Calculated properties

[DFT (r2SCAN)] Y4RhSe3 [Cmmm], (010) surface (remark: on the Y2RhSe side of (010), nearest to Rh): ΔE‡_diss from N2(g) (r²SCAN) = 0.01 eV
[DFT (r2SCAN)] monoclinic TaMoB2 [No. 11], (210) face (remark: on (210), next to Ta): ΔE‡_diss from N2(g) (r²SCAN) = 0.43 eV
[DFT (r2SCAN)] orthorhombic Nd11Ni4In9 [No. 65], (110) face (remark: on (110), with the saddle 1.07 eV below the gas): ΔE‡_diss from N2(g) (r²SCAN) = 0.00 eV
[DFT (r2SCAN)] orthorhombic TaCoSi [No. 62], (210) face (remark: on (210), next to Co, Si and Ta): ΔE‡_diss from N2(g) (r²SCAN) = 0.32 eV, dissociation barrier of adsorbed N2 (r2SCAN) = 1.26 eV, ETS for N2 dissociation in r2SCAN = 0.32 eV, final-state energy for N2 dissociation onto adjacent sites (r2SCAN) = -1.53 eV
[DFT (r2SCAN)] tetragonal Ti5AlGeSi8 [No. 88], (001) face (remark: on (001), next to Si and Ti): ΔE‡_diss from N2(g) (r²SCAN) = 1.21 eV, final-state energy for N2 dissociation onto adjacent sites (r2SCAN) = -1.36 eV
[DFT (r2SCAN)] Ti2GeSi3 [C2], (13-1) surface (remark: on the TiGeSi side of (13−1), next to Si and Ti): ΔE‡_diss from N2(g) (r²SCAN) = 0.02 eV, dissociation barrier of adsorbed N2 (r2SCAN) = 0.72 eV, ETS for N2 dissociation in r2SCAN = 0.02 eV, final-state energy for N2 dissociation onto adjacent sites (r2SCAN) = -1.33 eV